First-principles data

When monoclinic Hf3Lu8Se18 (space group No. 8) is calculated with r2SCAN+D4, the shear modulus μ is 26 GPa and the Young's modulus is 63 GPa.
We ran r2SCAN+rVV10 on orthorhombic AgCsI2 (space group No. 54) and found that its shear modulus μ is 5 GPa and its Young's modulus is 13 GPa.
When NaMgAl13Te20 (space group P1) is calculated with r2SCAN+rVV10, the shear modulus μ is 17 GPa and the Young's modulus is 41 GPa.
We ran r2SCAN+rVV10 on NaAgAl2O4 (space group P-3m1) and found that its shear modulus μ is 70 GPa and its Young's modulus is 184 GPa.
We ran r2SCAN+U on NiTi11O24 (space group C222) and found that its shear modulus μ is 66 GPa and its Young's modulus is 177 GPa.
We ran r2SCAN+rVV10 on rhombohedral InCdPSe (space group No. 160) and found that its shear modulus μ is 24 GPa and its Young's modulus is 63 GPa.
We ran r2SCAN+rVV10 on rhombohedral Sr3Cs2Si4Te4O24 (space group No. 148) and found that its shear modulus μ is 40 GPa and its Young's modulus is 99 GPa.
We ran DFT-r2SCAN on triclinic VAl23Te12S24 (space group No. 1) and found that its shear modulus μ is 22 GPa and its Young's modulus is 53 GPa.